DFT results

formula & symmetry & functional & density of states within about 0.4 eV of the Fermi energy [states/eV per atom] & spin polarisation in the vicinity of the Fermi level [%] & largest on-site spin moment [Bohr magnetons] \\
\hline
Mn2FeCo2Ni7 & P4mm & DFT-r2SCAN & 0.687 & -46.78 & 3.618 \\